DFT results

DFT-PBE gives Fe₃Co₄Ni₂Si₃ (space group P-3m1) (biaxial ε∥ = +2%, (0001) plane) a cell parameter a of 4.052 Å, a cell parameter along the c axis of 9.638 Å, a density of 7.328 g/cm^3, a mean NN distance of 2.390 Å, a distance from silicon to the closest atom in its first coordination shell of 2.355 Å and a longest center-to-vertex distance in the Si coordination polyhedron of 2.841 Å. MACE-MPA-0 (machine-learned potential) gives RhAuBi₄ (space group I422) (remark: without LO-TO splitting) a highest optical phonon frequency at Γ of 99 cm⁻¹. MACE-MPA-0 (machine-learned potential) predicts that TaW₂Cr₂ (space group I4/mmm) has an incompressibility of 291 GPa. PBE+D3(BJ) predicts that Be₂PI (space group P3m1) has a density of 3.715 g/cm^3, a mean NN distance of 2.178 Å, a cell parameter a of 3.696 Å, a cell parameter along the c axis of 6.646 Å and an average distance from the P site to its 4 nearest neighbors of 2.111 Å.